Simulation summary

1. amorphous Hf2Si2O5N2, reaction Hf-O + H2O → Hf-OH + H-O of one molecule with one Hf-O bond, at one 1.96 Å bond picked for a low product, with the attacked Hf bonded to 6 O, and the leaving O to 2 Hf at an angle of 147° to the bond, in the product: r2SCAN+rVV10 (remark: a learned potential made the glass; other bonds change too; the attacked bond doesn't fully break) distance between the attacked Hf and the leaving O 2.31 angstrom, Hf(attacked)–O(molecule) distance 2.14 angstrom, interatomic distance between the reacting molecule's O and the migrating H 4.00 angstrom, distance of the transferred hydrogen atom from the leaving oxygen atom 1.01 angstrom
2. amorphous HfSiO4, reaction Hf-O + H2O → Hf-OH + H-O of one molecule with one Hf-O bond, at one 1.98 Å bond picked as typical, with the attacked Hf bonded to 6 O, and the leaving O to 1 Si and 1 Hf at an angle of 134° to the bond, in the product: r2SCAN+rVV10 (remark: a learned potential made the glass; other bonds change too; the attacked bond doesn't fully break) distance between the attacked Hf and the leaving O 2.15 angstrom, Hf(attacked)–O(molecule) distance 2.14 angstrom, interatomic distance between the reacting molecule's O and the migrating H 3.30 angstrom, distance of the transferred hydrogen atom from the leaving oxygen atom 1.01 angstrom
3. HfO₂ with an amorphous structure, reaction Hf-O + H2O → Hf-OH + H-O of one molecule with one Hf-O bond, at one 2.2 Å bond picked as typical, with the attacked Hf bonded to 6 O, and the leaving O to 4 Hf at angles of 99°, 102° and 105° to the bond, in the product: r2SCAN+rVV10 (remark: a learned potential made the glass; other bonds change too; the attacked bond doesn't fully break) distance between the attacked Hf and the leaving O 2.28 angstrom, Hf(attacked)–O(molecule) distance 2.19 angstrom, interatomic distance between the reacting molecule's O and the migrating H 2.86 angstrom, distance of the transferred hydrogen atom from the leaving oxygen atom 1.00 angstrom